We ran DFT (PBEsol) on neutral antisite Au on the Bi sublattice (Au_Bi) in rhombohedral AuBi2K5 (space group R-3m) (32 atoms per supercell) (remark: doubtful: the moment doesn't fit the electron count, so bands are partly filled on this k-mesh) and found that its theoretical largest E_g near the Fermi energy is 0.201 eV and its theoretical HOMO-LUMO gap is 0.000 eV.
We ran DFT (PBEsol) on a neutral Pt-site vacancy (V_Pt) (next to 6 Fe and 6 Ni) in orthorhombic Fe4Ni5Pt3 (space group Amm2) (24 atoms per supercell) (remark: doubtful: it relaxed to a cell whose proportions differ from the given one's by over 8%) and found that its average DOS within approximately ±0.4 eV of the Fermi level is 1.065 states/eV per atom, its DOS spin polarization near E_F is -51.81 %, its cell spin magnetic moment is 30.88 μB and its largest local spin magnetic moment μ_spin is 2.897 μB.
We ran r2SCAN meta-GGA on the (110) facet of tetragonal HfMn2Ta (space group P4/mmm) (4.3 Å thin film) (remark: doubtful: it includes the strain energy of another functional's geometry) and found that its E_surf is 2.17 J/m2.
When the (111) facet of vacancy-ordered double perovskite Br6Cs2Hf (space group Fm-3m) (6.2 Å thin film) is calculated with rMS-RPBEl, the ionization potential (IP) is 6.35 eV.
We ran DFT (PBEsol) on the (100) facet of monoclinic Ag8Au3 (space group C2/m) (13.1 Å thin film) and found that its work function φ is 4.48 eV.
We ran HSE06 hybrid DFT on RbTlO (space group C2/m) and found that its ΔE_f is -0.89 eV atom⁻¹.
We ran BEEF-vdW on substitutional P on the S site (P_S) in orthorhombic As2STi5 (space group Pbam) (sublattice concentration 1/4) (remark: doubtful: it includes the strain energy of another functional's geometry) and found that its substitution energy E_sub is 0.19 eV.
We ran HSE06 hybrid DFT on rhombohedral Co9Nb2Ta (space group R-3m) and found that its average DOS within approximately ±0.4 eV of the Fermi level is 0.429 states/eV per atom.
We ran HSE06 hybrid DFT on the (001) facet of monoclinic Cl3KMn (space group P2_1/m) (8.0 Å thin film) (remark: not the ground state) and found that its largest local spin magnetic moment μ_spin is 4.497 μB.
When Ta substituting for Zr (next to 6 Te) in Zr3Se2Te4 (space group P-3m1) (1 in 12) is calculated with r2SCAN+D3(BJ), the length of lattice vector a is 3.878 Å, the c-axis length is 19.74 Å, the ⟨d⟩ from the doped site to its 6 NNs is 2.818 Å and the volume change per atom is -1.393 %.
When the (010) surface of MgPd3P (space group P21/m) (3.9 Å film) is calculated with r2SCAN meta-GGA, the work function φ is 4.44 eV.
When the (100) facet of tetragonal Br3CsCu (space group I4/mmm) (11.0 Å thin film) is calculated with r2SCAN meta-GGA, the E_surf is 0.14 J/m2.
We ran optPBE-vdW on the (110) facet of tetragonal NiTa8 (space group I4/mmm) (20.2 Å thin film) and found that its work function φ is 4.97 eV.
When orthorhombic PZnZr3 (space group Cmcm) is calculated with rVV10+SOC, the average DOS within approximately ±0.4 eV of the Fermi level is 0.850 states/eV per atom.
We ran HSE03 on the (010) surface of LaCo2Ga5 (space group Immm) (10.2 Å film) (remark: doubtful: it includes the strain energy of another functional's geometry) and found that its E_surf is 1.33 J/m2.
We ran rev-vdW-DF2 on a (100) surface slab of C5Ta3V2 (approximately 9 Å thick, {211} in cubic notation, with tungsten replacing the outermost tantalum) and found that its work function φ is 4.83 eV.
We ran BEEF-vdW on a neutral Ga-site vacancy (V_Ga) in orthorhombic Ga2MnO8Sb (space group Cmmm) (24 atoms per supercell) and found that its average DOS within approximately ±0.4 eV of the Fermi level is 0.469 states/eV per atom, its DOS spin polarization near E_F is 57.34 %, its cell spin magnetic moment is 1.121 μB and its largest local spin magnetic moment μ_spin is 1.656 μB.
We ran vdW-DF2 on the (110) surface of Li2ZnGeO4 (space group Pmn21) (8.2 Å film) and found that its electron affinity χ is 3.47 eV.
When a neutral Ga-site vacancy (V_Ga) (site 2 of 4) in triclinic Ga8Sr3 (space group P-1) (44 atoms per supercell) is calculated with r2SCAN meta-GGA, the average DOS within approximately ±0.4 eV of the Fermi level is 0.386 states/eV per atom.
When SrNiSi (space group P213) is calculated with r2SCAN meta-GGA, the V/N is 20.7 Å³/atom.
We ran PET-OMat-S (machine-learned potential) on a neutral Te-site vacancy (v_Te) (site 4 of 4) in trigonal MoTe4V (space group P-3m1) (36-atom supercell, elemental reference states) (remark: doubtful: it includes the strain energy of another functional's geometry) and found that its formation energy E_f is 2.06 eV.
We ran HSE06 hybrid DFT on substitutional Ag on the Cu site (Ag_Cu) in rhombohedral Ba2CuIr (space group R3m) (sublattice concentration 1/7) and found that its average DOS within approximately ±0.4 eV of the Fermi level is 0.506 states/eV per atom.
When a (10-10) surface slab of As2MnSc6 (roughly 12 angstroms thick, using the ordered phase's crystallographic axes) is calculated with DFT (PBEsol), the theoretical bandgap is 0.00 eV.
When TaMo2C2 (space group C2/m) is calculated with MACE-MPA-0 (machine-learned potential), the compression modulus is 288 GPa.